First-principles data

When Li2TaNbO6 (R-3, No. 148) is calculated with GGA-PBE (remark: doubtful: the cell and its end members may not have kept one structure), the mixing energy relative to LiNbO3 and LiTaO3 in the R-3c structure is -1.459 meV/atom.